Simulation summary

1. amorphous Si3N4 (NH2: 4.3 nm⁻², NH: 4.3 nm⁻²), C atom (bonded to H, N and C; one of 2 alike) of intact adsorbed pyridine, coverage 0.86 per nm²: r²SCAN on r²SCAN+rVV10 geometries (remark: one small patch, and a learned potential made the glass; the surface is metastable, as it has a lower form) ground-state QTAIM charge of C 0.49 e, range of initial-state C 1s core-level shifts among like atoms (max − min) 0.18 eV
2. OH-functionalized amorphous SiO2 at 4.1 OH/nm², etch step (*O)3Si(OH) + H2O(g) + NH3(g) → (*O)2Si(OH)2 + *OH + NH3(g) (H2O breaking the Si-O back bond, with NH3 as the proton's relay), at the Si that starts bonded to O at 1.59, O at 1.62, O at 1.64 and O at 1.65 Å, whose 1.62 Å bond breaks, 1.45 nm² cell: HSE06-D3(BJ)//r²SCAN+rVV10 with a ωB97M-V cluster correction (remark: not checked against measurements; one patch of a glass that a learned potential made; one site of one small amorphous model; the surface is metastable, as it has a lower form) simultaneous adsorption energy of both reactant molecules (below zero when bound) -1.50 eV, reaction energy from separated reactants to separated products 0.22 eV, reaction energy ΔEr (free reactants to adsorbed products, desorption excluded) -0.54 eV